* amorphous Sn64Ga29Ge7 oxide: r²SCAN with HSE06's shift (remark: a learned potential made the glass) refractive index at 633 nm 2.016
* melt-quenched amorphous In0.46Zn0.37Sn0.17Ox: r²SCAN with HSE06's shift (remark: a learned potential made the glass) refractive index at 633 nm 2.118
* melt-quenched amorphous Sn0.57Ga0.32Zn0.11O1.73: r²SCAN with HSE06's shift (remark: a learned potential made the glass) refractive index at 633 nm 2.025
* melt-quenched amorphous Si–B (32 at.% Si and 68 at.% B, 2.172 g/cm3): r²SCAN with HSE06's shift (remark: a learned potential made the glass; this method failed a lab check: refractive index) refractive index at 633 nm 3.626
* melt-quenched amorphous Sn0.4Ga0.38In0.22Ox: r²SCAN with HSE06's shift (remark: a learned potential made the glass) refractive index at 633 nm 2.025
* melt-quenched amorphous Si-H (27 at.% H, balance Si, 2.134 g/cm3): r²SCAN with HSE06's shift (remark: a learned potential made the glass; this method failed a lab check: refractive index) refractive index at 633 nm 3.633
* melt-quenched amorphous In0.68Ga0.21Zn0.11Ox: r²SCAN with HSE06's shift (remark: a learned potential made the glass) refractive index at 633 nm 2.096
* melt-quenched amorphous Si-H (45 at.% H, balance Si, 1.691 g/cm3): r²SCAN with HSE06's shift (remark: a learned potential made the glass; this method failed a lab check: refractive index) refractive index at 633 nm 2.776
* amorphous Ga76Al24 oxide: r²SCAN with HSE06's shift (remark: a learned potential made the glass) refractive index at 633 nm 1.848
* melt-quenched amorphous In0.6Zn0.32Al0.08O1.34: r²SCAN with HSE06's shift (remark: a learned potential made the glass) refractive index at 633 nm 2.082
* glassy Si$_{0.83}$La$_{0.17}$O$_{x}$: r²SCAN with HSE06's shift (remark: a learned potential made the glass) refractive index at 633 nm 1.577
* melt-quenched amorphous Zn0.68In0.32Ox: r²SCAN with HSE06's shift (remark: a learned potential made the glass) refractive index at 633 nm 2.167
* melt-quenched amorphous In0.85Sn0.08Al0.07O1.54: r²SCAN with HSE06's shift (remark: a learned potential made the glass) refractive index at 633 nm 2.108
* melt-quenched amorphous In0.55Zn0.24Sn0.21Ox: r²SCAN with HSE06's shift (remark: a learned potential made the glass) refractive index at 633 nm 2.131
* melt-quenched amorphous Sn0.55Ga0.22In0.12Si0.11O1.83: r²SCAN with HSE06's shift (remark: a learned potential made the glass) refractive index at 633 nm 1.988
* melt-quenched amorphous In0.73Sn0.27Ox: r²SCAN with HSE06's shift (remark: a learned potential made the glass) refractive index at 633 nm 2.132